Calculated properties

a dielectric-dependent hybrid + SOC gives the junction between BiAlO3 and LaAlO3, pseudomorphic on LaAlO3(001) a hole barrier from the first layer into the second of 0.998 eV, a computed first layer's gap of 2.917 eV and a computed second layer's gap of 5.680 eV.
r2SCAN+rVV10 gives rhombohedral Ti2O3 (0001) grown on cubic SrO (100) a shortest distance across of 1.82 Å and an interface dipole of 1.93 eV.
r2SCAN+rVV10 predicts that Pd (111) deposited on rock salt-type SrO (001) (remark: this method failed a lab check: a work of adhesion's change between two substrates) has a work of separation of 1.13 J/m², a work of adhesion (at most twice the metal's surface energy) of 1.13 J/m² and a contact angle of 114 degrees.
r2SCAN+rVV10 predicts that tetragonal Cu2CdGeSe4 (001) grown on tetragonal Ga2AsP (100) [zincblende (110)] has a work of separation of 0.54 J/m², a shortest distance across of 2.21 Å and an interface dipole of 0.30 eV.
r2SCAN with HSE06 band edges gives a V2Ga5/ZnO (0001) Schottky contact (remark: this method failed its lab check) an electron barrier of 0.18 eV and a hole barrier of 2.32 eV.
r2SCAN+rVV10 gives chalcopyrite MgGeP2 (001) deposited on cubic Si (100), fit 3 (remark: this method missed its lab check) a valence offset (film less substrate) of -0.19 eV and a conduction offset (film less substrate) of 0.75 eV.
r2SCAN with HSE06 band edges predicts that a Nb3Sn/AlGaN2 (0001) Schottky contact (remark: this method failed its lab check) has an electron barrier of 1.26 eV and a hole barrier of 2.93 eV.
r2SCAN+rVV10 predicts that tetragonal LaOCl (001) grown on hexagonal Co (10-10) (remark: this method missed its lab check) has a static permittivity of the film along the normal of 10.5.
HSE06 with r2SCAN's spin-orbit shift gives a ZrS3/GeH van der Waals heterostructure (remark: unreliable, as it has next to no gap) a computed lower sheet's gap of 1.952 eV and a computed upper sheet's gap of 2.013 eV.
r²SCAN gives a Re/GaP (100) Schottky contact an interface energy of 1.25 J/m².
r2SCAN+rVV10 with HSE06 band edges gives NaCl-type LuN (100) deposited on rhombohedral MgCO3 (10-14) a valence offset (film less substrate) of 4.71 eV and a conduction offset (film less substrate) of -1.38 eV.
r2SCAN+rVV10 gives cubic TiC (100) grown on tetragonal AgGaS2 (110) (remark: this method failed a lab check: work of separation) a work of separation of 0.68 J/m².
HSE06 with r2SCAN's spin-orbit shift gives a WTeS/W0.5Mo0.5Te2 van der Waals heterostructure a computed lower sheet's gap of 1.286 eV and a computed upper sheet's gap of 1.649 eV.
r2SCAN+rVV10 gives Au (001) deposited on rutile-type IrO2 (101) a work of separation of 1.48 J/m², a work of adhesion (at most twice the metal's surface energy) of 1.48 J/m², a contact angle of 86 degrees and a spacing of 1.85 Å.
r2SCAN+rVV10 gives trigonal BaMg2Sb2 (10-11) grown on orthorhombic BaSiN2 (010) a work of separation of 0.74 J/m², a shortest distance across of 2.22 Å and an interface dipole of 2.35 eV.
r²SCAN predicts that crystalline Mo3HfN4 on amorphous Al2O3 with 2 O/nm² between them (remark: a learned potential made the glass; this method failed its lab check) has an effective work function of 4.606 eV.
r2SCAN+rVV10 predicts that Ca (111) deposited on Ti-terminated aluminium diboride-type TiB2 (0001) has a work of separation of 2.25 J/m², a work of adhesion (at most twice the metal's surface energy) of 1.12 J/m², a contact angle of 0 degrees and a spacing of 2.85 Å.
r²SCAN predicts that a ScAu/AlGaN2 (0001) Schottky contact has an interface energy of 0.02 J/m².
r²SCAN predicts that interstitial F at the Si0.75Ge0.25/Si(001) interface (1.69×10¹⁴ per cm²) (remark: the alloy is an ordered stand-in) has a segregation energy (from the interior of Si) of -0.04 eV, a segregation energy (from the interior of Si0.75Ge0.25) of 0.00 eV and a partition energy (inside Si0.75Ge0.25 less inside Si) of -0.04 eV.
r2SCAN+rVV10 gives Mg(0001) on Sc2O3(110) (bixbyite structure) a spacing of 2.00 Å.
r²SCAN predicts that a-SiO2/largely crystalline HfO2 with a dipole layer of mixed oxide, 75% Gd plus 25% Zr (remark: a learned potential made the glass) has a threshold shift of -0.244 V, an added thickness of 2.614 Å and an energy per cation from its crystalline oxide of -0.064 eV.
r2SCAN with hybrid band edges predicts that 4H-SiC covered by B2Hf2O7 (remark: a learned potential made the glass; this method failed a lab check: barrier for electrons) has an electron barrier of 1.735 eV.
r²SCAN predicts that largely disordered LuTi/Al2O3, with 7 O/nm² at the interface (remark: a learned potential made the glass) has a work function of the parted electrode of 3.282 eV.
r2SCAN+rVV10 predicts that hexagonal Nb3Te4 (10-10) grown on cubic K2Pt (110) has a shortest distance across of 2.42 Å and an interface dipole of 1.49 eV.